Calculated properties

hydroxylated wurtzite ZnO(0001) (5.6 bridging OH/nm²), band of the skeletal bend at Mo bonded to Cl and four O (mixed with the Zn-O stretch of OH bonded to Mo and Zn; the lower in wavenumber of 2 such; one mode per cell) at the reacting site after the step O-H* + MoO2Cl2 → O-MoO2Cl* + HCl, 1.1 nm² surface cell by GGA-PBEsol (remark: not checked against measurements; the slab has an unscreened polarization field; the product may have lower forms; rough, from few k-points) → infrared intensity (per cell, summed over both in-plane directions) 3.5 km/mol
R3m-structured InGaZnO4 with 7.7×10²⁰ Hf atoms per cubic centimeter in place of 6.25% of its Zn atoms, gallium and zinc occupying different crystal layers, neutral dopant superlattice, r2SCAN cell parameters of the undoped host, SOC excluded by r²SCAN (remark: not checked against measurements) → dopant scattering potential for electrons (rms matrix element times cell volume, between states 0.60 Å⁻¹ apart and 1.09 eV from the band edge) 16 eV Å³
AlH2Cp adsorbed on Al/Co-terminated CoAl(110) by detailed balance with unit sticking on optB88-vdW//rev-vdW-DF2 (remark: the same calculation in rev-vdW-DF2 missed its lab check on binding energies) → log10 of the desorption rate constant in s⁻¹ (200 °C) -18.6, log10 of the desorption rate constant in s⁻¹ (300 °C) -12.0, log10 of the desorption rate constant in s⁻¹ (400 °C) -7.4
gaseous SiCl2(OtBu), name: (tert-butoxo)dichlorosilicon by ωB97M-V//ωB97X-D3(BJ) (remark: not checked against measurements) → vertical ionization energy 8.21 eV, adiabatic ionization energy 6.83 eV, vertical electron affinity 1.37 eV, adiabatic electron affinity 2.56 eV, anion vertical detachment energy 3.46 eV
clean Rh(111), O atom (in C2CoNO3; bonded to C; one of 2 alike) of reacted Co(CO)3(NO) (split into C2CoNO3 (on Rh) and CO (on Rh)), 1.01 nm⁻² coverage by r²SCAN+rVV10 (remark: other products may be lower) → bond length O-C 1.17 Å, height above the adsorbate-free surface's top heavy atom 3.0 Å
low-density amorphous InGaZnO4 (5.53 g/cm³), Ga atom (bonded to 4 O; 3.97 Å from the defect) at an O vacancy holding one H (charge +1; as H on metal; the missing O was bonded to 3 In and 1 Ga; nearest metals Ga at 1.9 Å, In at 2.5 Å, In at 2.5 Å, In at 2.6 Å and Ga at 3.3 Å) by r²SCAN (remark: such values missed their lab check; a learned potential made the glass) → quadrupole coupling C_Q of ⁷¹Ga 23.7 MHz, field-gradient asymmetry η 0.89
gas-phase reaction SiH2(NMe3) → SiH2 + NMe3 by PBE0-D3(BJ) (remark: not checked against measurements) → bond dissociation enthalpy at 298 K 147.3 kJ/mol, reaction entropy at 298 K and 1 bar 154 J/(mol K)
reaction of [SbF2(OH)2]⁻ with HF in water to give [SbF3(OH)]⁻ and H2O by ωB97M-V/SMD//B3LYP-D4 with 12 explicit outer waters plus a DLPNO-CCSD(T) correction found without them (remark: not checked against measurements, and ωB97M-V/SMD's mean absolute error on binding constants is 1.8 log units) → log10 of the equilibrium constant at 25 °C 1.9
elementary step CH2CHCCH* + * → CHCHCCH* + H* on Mo(110) by RPBE//rev-vdW-DF2 → activation barrier from the adsorbed reactant 0.55 eV, energy of the transition state relative to the gas-phase reactant -3.06 eV
the gas-phase dissociation Si2H5 → SiH2 + SiH3 by ωB97M-V//ωB97X-D3(BJ) (remark: not checked against measurements) → bond dissociation energy at 0 K 2.31 eV
rock-salt MgO, O-site N (N_O), charge +2, spin 1/2, about C2v symmetry, nucleus: O with 1 N at 1.46 Å and 4 Mg at 1.98 to 2.29 Å, 1.46 Å from the atom with the most spin by PBEsol on HSE06 geometries (remark: this charge is never the stable one) → isotropic ¹⁷O hyperfine coupling a -5.32 MHz, axial ¹⁷O hyperfine coupling b (A∥ = a + 2b) -24.0 MHz, quadrupole coupling eQVzz/h of ¹⁷O -12.6 MHz, net spin on the atom (in its Voronoi cell) 0.135 electrons
4H-SiC (P63mc), Si-site Zn (Zn_Si), 4H polytype, charge +1, spin 3/2, on the hexagonal site of Si, about C3v symmetry, nucleus: C with 4 Si at 1.88 to 1.90 Å, 2.95 Å from the atom with the most spin, mean of 3 alike by r²SCAN on HSE06 geometries → net spin on the atom (in its Voronoi cell) 0.048 electrons